DFT results

| Compound | System | Functional | Remark | ⁷⁵As isotropic hyperfine coupling constant a_iso [MHz] | ⁷⁵As anisotropic HFCC (A∥ − A_iso)/2 [MHz] |
|---|---|---|---|---|---|
| zinc-blende gallium arsenide | W_{i}, charge +3, spin 3/2, about Td symmetry, nucleus: As with 4 Ga at 2.44 to 2.45 Å, 8.52 Å from the atom with the most spin, mean of 12 alike | PBEsol on HSE06 geometries | the isotropic part lacks core polarization; in a test radical the isotropic part was over 25% off the all-electron value | 1.15 | 0.50 |